We ran r2SCAN with HSE06 band edges on Vac_O in hexagonal CaZnOS (calcium zinc oxysulfide) [P63mc] (in the growth regime where the defect forms most readily) (remark: further charges may be stable) and found that its ΔE_f(q = +2) with the Fermi energy at the VBM is -1.54 eV, its ΔE_f(q = +1) with the Fermi energy at the VBM is -0.14 eV and its ΔE_f(q = 0) with the Fermi energy at the VBM is 1.64 eV.
When H_i in tetragonal CdP2 (cadmium diphosphide) [I4122] (in the growth regime where the defect forms most readily) is calculated with r2SCAN with HSE06 band edges (remark: further charges may be stable), the ΔE_f(q = +1) with the Fermi energy at the VBM is 0.50 eV and the ΔE_f(q = -1) with the Fermi energy at the VBM is 3.19 eV.
We ran r2SCAN meta-GGA on ZnGeAsP [I212121] and found that its first-neighbor distance r(Ge–P) is 2.35 angstrom, its first-neighbor distance r(Zn–P) is 2.37 angstrom and its first-neighbor distance r(Ge–As) is 2.42 angstrom.
When Mg_Mo in layered hexagonal MgMoN2 (in the growth regime where the defect forms most readily) is calculated with r2SCAN with HSE06 band edges, the ΔE_f(q = -1) with the Fermi energy at the VBM is 2.70 eV and the ΔE_f(q = -2) with the Fermi energy at the VBM is 3.03 eV.
When Vac_S^{×} in triclinic Ta6S [P-1] (S-rich conditions) is calculated with r2SCAN meta-GGA, the ΔE_f is 3.46 eV.
When Vac_Zn in orthorhombic Cd2ZnS3 [Imm2] is calculated with r2SCAN with HSE06 band edges (remark: further charges may be stable), the ZPL (e⁻ capture at q = -1) is 1.19 eV, the relaxation energy for electron capture in charge state -1 is 0.51 eV, the ⟨ħω⟩ (e⁻ capture, initial q = -1) is 19 meV, the HR factor S, lower limit (e⁻ capture, charge state -1) is 26.1, the classical energy barrier to non-radiative electron capture by the defect in charge state -1 is 0.23 eV and the emission peak energy for radiative electron capture in charge state -1 is 0.68 eV.
When the (01-12) surface of rhombohedral CoZrF6 [R-3] (ending in half a plane of F over 2 F and CoZr) is calculated with r2SCAN+U, the atom-projected moment m of the Co atoms closest to the surface is 2.61 μB.
When Vac_Ga^{×} in rhombohedral GaAlP2 [R3m] (Ga-rich conditions) is calculated with r2SCAN meta-GGA, the unrelaxed formation energy E_f is 4.97 eV and the net magnetic moment change Δμ is 3 μB.
When monoclinic CuHgInTe3 (010) [Cm] (CuHgInTe3 termination above CuHgInTe3) is calculated with r2SCAN+rVV10, the E_surf is 0.39 J m⁻².
We ran r2SCAN with HSE06 band edges on Vac_Sc in orthorhombic SrSc2S4 [Pnma] (Wyckoff position 4c at (0.06, 0.25, 0.39), growth conditions giving the defect its lowest formation energy) (remark: further charges may be stable) and found that its ΔE_f(q = +3) with the Fermi energy at the VBM is 1.74 eV, its ΔE_f(q = +2) with the Fermi energy at the VBM is 1.93 eV, its ΔE_f(q = +1) with the Fermi energy at the VBM is 1.99 eV, its ΔE_f(q = 0) with the Fermi energy at the VBM is 3.15 eV, its ΔE_f(q = -1) with the Fermi energy at the VBM is 3.39 eV and its ΔE_f(q = -3) with the Fermi energy at the VBM is 5.45 eV.
When tetragonal Ga4Sb3As (101) [I-42m] (a half layer of As termination above Ga, from the bulk band edges) is calculated with HSE06 hybrid DFT, the VBM depth below vacuum is 4.79 eV.
We ran r2SCAN meta-GGA on Vac_O^{×} in cubic Sr6HfO8 [Fm-3m] (24e (0.21, 0, 0), O-rich environment) and found that its unrelaxed formation energy E_f is 6.99 eV and its net magnetic moment change Δμ is 0.0 μB.
We ran r2SCAN meta-GGA on the (310) surface of Y2VO4(PO4) [I-4m2] (ending in O over O, YVO (out of YVO2) and O, from the bulk band edges) and found that its VBM depth below vacuum is 7.99 eV.
When Vac_In in rhombohedral Y2ScInS6 [R3] is calculated with HSE06 hybrid DFT, the transition level (1−/3−) above E_v is 1.36 eV and the transition level (1−/3−) below E_c is 1.29 eV.
We ran r2SCAN meta-GGA on Ta3NbC4 [Cmmm] and found that its cell volume per atom is 11.2 A^3/atom.
We ran HSE06 hybrid DFT on Al_Sn in tetragonal MgIn2SnAs4 [I-42m] and found that its acceptor ionization energy (0/1−) is 0.03 eV and its acceptor level (0/1−) below E_c is 0.89 eV.